Computed values

With PBE, we obtain for Ge on the In site (GeIn) in cubic LiRuIn₂ [Fm-3m, No. 225] (1 in 16) an a-axis length of 6.499 angstrom, an average nearest-neighbor distance at the 8-coordinate dopant site of 2.674 angstrom and a volume change per atom of -1.166 %.

With PBEsol, we obtain for Hf on the W site (HfW) in orthorhombic NbWCN [Pmm2, No. 25] (under -4.5% of biaxial strain in the (010) plane (on the ordered crystal's own axes), 1 in 8) an a-axis length of 2.711 angstrom, a b-axis length of 3.045 angstrom, a cell length c of 4.848 angstrom, an average nearest-neighbor distance at the 6-coordinate dopant site of 2.200 angstrom and a volume change per atom of 0.891 %.

Calculations on monoclinic HfZr₂TiSi₄ [Pm, No. 6] with r2SCAN yield an a-axis length of 5.223 angstrom, a b-axis length of 3.747 angstrom and a cell length c of 6.866 angstrom.

With PBEsol, we obtain for a (001) slab of CoCu₂ (about 11 Å thick) an a-axis length of 2.449 angstrom, a mean distance to the closest neighbouring atom of 2.449 angstrom and a separation of the outermost nuclei along the surface normal of 9.087 angstrom.

With PBE+D3(BJ), we obtain for trigonal WSSe [P3m1, No. 156] an a-axis length of 3.214 angstrom and a cell length c of 24.94 angstrom.

With PBEsol, we obtain for Zn on the Fe site (ZnFe) (12-fold site) in tetragonal Fe₂As [P4/nmm, No. 129] (1 in 16) an a-axis length of 3.551 angstrom, a cell length c of 5.845 angstrom, an average nearest-neighbor distance at the 12-coordinate dopant site of 2.529 angstrom and a volume change per atom of 0.026 %.

With r2SCAN, we obtain for TiNiGe2 [Pmn21] an a-axis length of 3.859 angstrom, a b-axis length of 5.920 angstrom, a cell length c of 5.159 angstrom, a theoretical density of 7.094 g/cm3, a mean distance to the closest neighbouring atom of 2.439 angstrom and a minimum interatomic distance of 2.396 angstrom.

With PBEsol, we obtain for orthorhombic Zr₃NbN₄ [Cmmm, No. 65] an a-axis length of 6.381 angstrom, a b-axis length of 9.011 angstrom and a cell length c of 3.184 angstrom.

Calculations on Au on the Mg site (AuMg) (14-fold site) in tetragonal K₂Mg₅Sn₃ [I4/mmm, No. 139] (10% Au) with PBEsol yield an a-axis length of 4.805 angstrom, a cell length c of 24.18 angstrom, an average nearest-neighbor distance at the 14-coordinate dopant site of 3.173 angstrom and a volume change per atom of -1.554 %.

Calculations on tetragonal MgNi₂O₄ [I4₁/a, No. 88] with PBE yield an a-axis length of 5.919 angstrom and a cell length c of 8.157 angstrom.

With PBE+D3(BJ), we obtain for rhombohedral ordered In₀.₅Ga₀.₅Se [R3m, No. 160] an a-axis length of 3.901 angstrom, a cell length c of 24.35 angstrom, a theoretical density of 5.316 g/cm3, a mean distance to the closest neighbouring atom of 2.573 angstrom and an average layer-to-layer distance of 8.116 angstrom.

With r2SCAN, we obtain for monoclinic Au₃Ag₃In₂ [P2, No. 3] an a-axis length of 3.104 angstrom, a b-axis length of 7.868 angstrom and a cell length c of 6.131 angstrom.